DFT results

| formula | space group | functional | mean Pt-site bond distance (CN = 14) [Å] |
|---|---|---|---|
| PtRhCo2 | P2/m | DFT-PBEsol | 2.787 |